DFT results

DFT-r2SCAN run on TaAlAs2I2 in Pm, P = 1 GPa finished: calculated E_g^dir = 0.797 eV
PET-OMAD-S (machine-learned potential) run on ordered Si0.5Ge0.5 in Pmma, -3% isotropic strain within the (100) plane finished: ΔE vs. the undeformed cell = 19.44 meV atom⁻¹, ⟨σ_∥⟩ (tension positive) = -4.871 GPa
optB88-vdW run on SnHfS4, two-dimensional structure finished: ionization potential (IP) = 6.66 eV
DFT-PBE run on LiCs2SbBr6 in Amm2 finished: calculated E_g^dir = 0.582 eV
DFT-PBEsol run on Sb2Se3, two-dimensional structure finished: cell length a = 3.972 Å, cell length b = 9.960 Å, nearest-neighbor distance averaged over all atoms = 2.691 Å, thickness between the outermost atoms = 6.016 Å
DFT-PBE run on Co8MoNb2Ti in P-4m2, +1% isotropic strain within the (100) plane finished: volume = 12.6 Å³ per atom
WC run on PtCoFe2B2 in Cm (remark: doubtful: it includes the strain energy of another functional's geometry) finished: heat of formation = -0.24 eV per atom
revTPSS run on ZrGeO4 in I-4m2 (remark: doubtful: it includes the strain energy of another functional's geometry) finished: heat of formation = -2.45 eV per atom
rev-vdW-DF2 run on TiWP2Cl2 in P-6m2 finished: volume = 17.3 Å³ per atom
LAK run on Ti2VCN2 in C2/m, -1% biaxial strain in the (100) plane finished: density of states within about 0.4 eV of the Fermi energy = 0.399 states/eV per atom
DFT-PBEsol run on Al2CuCo2 in I4/mmm finished: lowest zone-center optical phonon frequency (negative if imaginary) = 135.9 cm-1
DFT-PBEsol run on W2Al in Fmmm finished: bulk modulus K = 233 GPa
PET-MAD-S 1.6 (machine-learned potential) run on rutile-type BeF2 in P4_2/mnm finished: relative energy E_rel (reference: P3121 structure) = 250.5 meV atom⁻¹
GFN1-xTB (tight binding) run on PbSi3C4 in R3m finished: density of states within about 0.2 eV of the Fermi energy = 0.348 states/eV per atom
DFT (LDA) run on MoP2 in C2/m finished: density of states within about 0.2 eV of the Fermi energy = 0.249 states/eV per atom
DFT-PBE run on ZrSn2SiO8 in C2/m finished: harmonic mean of the directional hole effective masses = 1.752 mₑ
DFT-PBEsol run on ordered AlAs0.5Sb0.5 in Cm, -1.6% isotropic strain within the (100) plane finished: volume = 25.4 Å³ per atom
DFT-PBEsol run on NiCoMn2P2 in P2_1/m, +4.5% shear deformation between [001] and [010] finished: density of states within about 0.4 eV of the Fermi energy = 0.589 states/eV per atom, near-E_F spin polarization = -39.26 %, max. atomic spin moment m_s = 2.360 Bohr magnetons, ΔE vs. the undeformed cell = 7.923 meV atom⁻¹, stress in shear = 5.175 GPa
GLLB-SC run on ZrO2 in Pbcn finished: harmonic mean of the directional hole effective masses = 2.627 mₑ
DFT-PBE run on NbHf3O8 in P-4m2, (001) biaxial strain, ε_∥ = +2%, ε_⊥ = 0 (remark: doubtful: the average over energy may be far from the value at the Fermi level itself, and can even change the other way) finished: density of states within about 0.4 eV of the Fermi energy = 0.255 states/eV per atom
DFT (LDA) run on ordered Sc0.4In0.4Ga0.2N in R3m, +0.75% isotropic strain within the (0001) plane finished: volume = 11.2 Å³ per atom
PBE0@PBE run on ordered Zr0.25Hf0.75O2 in Cmmm finished: calculated E_g^dir = 6.410 eV
WC run on HoB2 in P6/mmm, +1% isotropic strain within the (0001) plane finished: calculated bandgap energy = 0.00 eV
SevenNet-l3i5 (machine-learned potential) run on B2 RuSc in Pm-3m, -1.5% strain applied along the [110] axis finished: ΔE vs. the undeformed cell = 1.190 meV atom⁻¹, uniaxial stress (+ tensile, − compressive) = -1.524 GPa